First-principles data

Crystal	Space group	System	Theory	Remark	Result
2H-aluminum nitride	-	biaxially strained by +1.5% in the (0001) plane, cell otherwise fixed	MEAM (force field)	-	E_strain 7.431 meV atom⁻¹; mean in-plane stress (negative in compression) 7.324 GPa
HfGe2Si3N8	C2	-1% biaxial strain in the (001) plane	PBEsol	-	effective mass of electrons 0.45 m₀
cubic BaCaZr2O6	Fm-3m	-	LDA	-	hole effective mass (harmonic mean over directions) 1.194 m₀
monoclinic BeCd4Zn3Te8	Pm	-	HSE06@PBE	-	calculated min. direct gap 1.973 eV
PbFe2HfO6	P4/mmm	at 6 GPa	PBEsol	doubtful	maximum spin magnetic moment on a single atom 1.523 μ_B
monoclinic ordered W0.5Mo0.5Si2	P2	under biaxial strain of -0.8% in the (001) plane	PET-OMAD-S (machine-learned potential)	-	atomic volume 13.1 A^3/atom
In2GaP3	I-4m2	-3% biaxial strain in the (110) plane, other dimensions held	TASK	-	hole effective mass (harmonic mean over directions) 0.244 m₀
tetragonal BaPbZr2O6	I4mm	fixed BaPbTi2O6 cell	PBEsol	-	average nearest-neighbor distance 2.096 Å; average distance from the Zr site to its 5 nearest neighbors 1.982 Å